DFT results

C$_{18}$H$_{10}$Cl$_2$ (space group P$\bar{1}$, No. 2), pressure: 6 GPa by rVV10 (remark: doubtful: the cell isn't fully relaxed) -> average electron effective mass 3.93 mₑ
CsRb$_3$Gd$_4$S$_8$ (space group R$\bar{3}$m, No. 166) by HSE12 -> bulk modulus K 44 GPa
C$_6$H$_{14}$Cl$_2$N$_2$O$_2$Zn (space group P$\bar{1}$, No. 2) by rVV10 (remark: doubtful) -> hole effective mass (harmonic mean over directions) 4.964 mₑ
Li$_2$Ba$_2$BiSb (space group Imma, No. 74), +2% (001) biaxial strain by HSE06 -> lattice constant a 7.192 Å, cell parameter along the b axis 7.191 Å, c 15.06 Å, crystallographic density D$_x$ 5.280 g/cm3, mean nearest-neighbor separation 3.134 Å, minimum first-shell coordination distance d$_{min}$ of Bi 3.019 Å
BiSb6As (space group R3m) by GGA-PBEsol -> calculated bandgap energy 0.00 eV
Cd$_4$Pb$_3$S$_6$Se (space group R3m, No. 160) by SOGGA11 (remark: doubtful: it includes the strain energy of another functional's geometry) -> heat of formation -0.42 eV atom⁻¹
PtNi2In (space group I-4m2) by LDA (remark: doubtful: it includes the strain energy of another functional's geometry) -> heat of formation -0.19 eV atom⁻¹
C$_{10}$H$_{14}$O$_4$Pt (space group P$\bar{1}$, No. 2), pressure: 3 GPa by rVV10 (remark: without LO-TO splitting) -> maximum zone-center phonon frequency (no LO-TO splitting) 3144 1/cm
N (space group P42/mnm), at 1 GPa by LDA -> hole effective mass (harmonic mean over directions) 4.419 mₑ
NbWGe$_2$Si$_2$ (space group C2/m, No. 12), +1.6% (001) biaxial strain by r²SCAN -> lattice constant a 8.906 Å, cell parameter along the b axis 3.352 Å, c 6.565 Å, crystallographic density D$_x$ 8.747 g/cm3, mean nearest-neighbor separation 2.685 Å, minimum first-shell coordination distance d$_{min}$ of Nb 2.730 Å
SiMnSe$_4$ (space group C2/m, No. 12), -1% (100) biaxial strain by HSE12s -> largest atomic spin magnetic moment 3.978 μ_B
CsCNS (space group Pbcm, No. 57) by HSE06@PBE -> calculated minimum direct band gap 5.181 eV
ScAl$_3$N$_4$ (space group R3m, No. 160), -2.25% biaxial strain parallel to (11$\bar{2}$0), zero out-of-plane strain by HSE06 -> calculated minimum direct band gap 4.478 eV, strain energy per atom 17.88 meV/atom, direction-averaged in-plane stress σ$_{ip}$ (positive for tension) -11.42 GPa
CuAu-I-type PtMn by PBEsol+DMFT -> maximum PM-phase persistent d-shell moment 3.754 μ_B, highest instantaneous on-site magnetic moment of the d electrons 3.886 μ_B
Y$_3$C$_2$ (space group R$\bar{3}$m, No. 166), pressure: 5 GPa by SG4 -> mean atomic volume 19.1 Å³ per atom
Hf$_5$Mn$_4$Ru (space group P4/mmm, No. 123) by HSE06 (remark: doubtful: it relaxed to a cell whose proportions differ from the given one's by over 8%) -> total magnetic moment per atom 0.80 μ_B/atom